DFT results

Crystal; Symmetry; Case; Method; Remark; Result
hexagonal gallium mononitride; -; complex of As replacing N and Mn replacing Ga, charge -1, spin 5/2, about C3v symmetry, nucleus: Ga with 4 N at 1.96 to 1.98 Å, 5.66 Å from the atom with the most spin; DD-PBE0 on HSE06 geometries; the isotropic part lacks core polarization; "isotropic ⁶⁹Ga hyperfine coupling a -2.02 MHz; axial ⁶⁹Ga hyperfine coupling b (A∥ = a + 2b) 0.21 MHz"
the reaction TiCpCl3* → TiCl3* + (Cp)* on Si-terminated C54-TiSi2(111) precovered with 7.3 CH3 per nm²; -; 1.36 nm² cell; harmonic transition-state theory on RPBE//rev-vdW-DF2; "the surface itself rearranges; counts from the reactant's rearranged layer; the top may be too high, as its layer is in a higher form than the reactant's; may include a further rebuilding of the surface; only an estimate, as no saddle converged; may be too fast, as any rise to the separated fragments isn't counted"; log10 of the reaction probability per collision from the gas (300 °C, if the layer doesn't block it) -38.1
TaC; Fm-3m; in tension along [111], other stresses relaxed; DFT (r2SCAN); past the first instability in r2SCAN; "shortest Ta-C distance (among the unstrained crystal's neighbours, at the highest stress) 2.4 Å; longest Ta-C distance (among the unstrained crystal's neighbours, at the highest stress) 2.40 Å"
monoclinic gallium sesquioxide; -; Na replacing Ga, 1 × 10²⁰ charge-neutral defects per cm³ on octahedral gallium sites, mean over crystal directions; HSE06 (partly with r²SCAN force constants) + T-matrix and Boltzmann transport; "the same calculation in r2SCAN missed its lab check; rough, as an atom is too loosely held to be harmonic"; "lattice thermal conductivity at 200 K 13.5 W/(m K); lattice thermal conductivity at 400 K 7.99 W/(m K); lattice thermal conductivity at 600 K 5.84 W/(m K)"
IrAl3; P63/mmc; cleavage on the (0001) plane, Na3As-type structure, cut between atomic planes 1.24 Å apart, with Al outermost on both sides; DFT (r2SCAN); r2SCAN probably overstates the clean faces' magnetism; "largest atomic magnetic moment (at a rigid opening of 1.4 Å) 0.07 μB; largest atomic magnetic moment (at a rigid opening of 1.9 Å) 0.13 μB; largest atomic magnetic moment (at a rigid opening of 2.6 Å) 0.16 μB; largest atomic magnetic moment (at a rigid opening of 3.6 Å) 0.16 μB; largest atomic magnetic moment (rigidly separated, far apart) 0.16 μB"
amorphous oxide with a metal composition of In:Ga:Zn = 1:3:2; -; Ga atom (bonded to 5 O at 1.87 to 2.07 Å), quenched structure 8, no defects; LAK on r²SCAN geometries; "such values missed their lab check; a learned potential made the glass"; quadrupole coupling C_Q of ⁷¹Ga 11.4 MHz
CH3NCH2* on Al-terminated D0₂₃ (tI16) ZrAl3(110); -; -; optB88-vdW//rev-vdW-DF2; the same calculation in rev-vdW-DF2 missed its lab check on binding energies; "harmonic free energy of adsorption at 10 Pa (200 °C) -0.27 eV; harmonic free energy of adsorption at 10 Pa (300 °C) 0.01 eV; harmonic free energy of adsorption at 10 Pa (400 °C) 0.29 eV"
bulk solid MnCl2; R-3m; etch reaction MnCl2(s) + C2H6(g) → MnCl(C2H5)(g) + HCl(g); HSE06-D3(BJ)//r²SCAN+rVV10; only r2SCAN+rVV10 has a lab check's verdict; overall reaction energy per atom removed 4.58 eV
alpha-quartz silicon(IV) oxide; P3221; complex of S replacing O and a vacancy on the O sublattice, charge -1, spin 1/2, about C1 symmetry, nucleus: O with 2 Si at 1.58 to 1.68 Å, 3.8 Å from the atom with the most spin; hybrid DFT (HSE06); a lower, rearranged state exists; net p spin on the atom (in its PAW sphere) 0.033 electrons
reaction Co(CH3CH(CH3)NCHCNCH(CH3)CH3)* → Co* + CH3CH(CH3)NCHCNCH(CH3)CH3* on Co/Si-terminated CoSi2(110); -; -; harmonic transition-state theory on rev-vdW-DF2; "this method missed its lab check on barriers; an earlier saddle may be higher"; "log10 of the forward rate constant in s⁻¹ (200 °C) 10.0; log10 of the forward rate constant in s⁻¹ (300 °C) 10.5; log10 of the forward rate constant in s⁻¹ (400 °C) 10.8; log10 of the backward rate constant in s⁻¹ (300 °C, per site at unit coverages) 5.1"
wurtzite AlN with Ga on 12.5% of the cation sites and Gd on 12.5% of the cation sites; -; stress-free, one quasi-random Al36Ga6Gd6N48 cell, lowest unconstrained path found for polarization reversal in 48 formula units; DFT-PBEsol; not checked against measurements; switching barrier 69.0 meV per formula unit
zinc blende AlN with As on 4.17% of the anion sites; -; stress-free, Al48N46As2 cell; DFT (r2SCAN); not checked against measurements; energy relative to the wurtzite phase 55.7 meV per formula unit